Crystal, Symmetry, Method, Formation enthalpy [eV/atom]
PrAl2Si2, #164, DFT (r2SCAN), -0.43
RbLiCuBr4, P-1, r²SCAN+U+rVV10, -1.22
Ag2HgSCl2, Cmc21, r²SCAN+rVV10, -0.52
ZrTa2Ir2Ga2, #166, DFT (r2SCAN), -0.63